PBE predicts that an Al<sub>2</sub>InScN<sub>4</sub>(11-20) slab (P3m1) (d<sub>slab</sub> = 6.6 Å) (remark: doubtful: it includes the strain energy of another functional's geometry) has a γ<sub>surf</sub> of 1.40 J m⁻².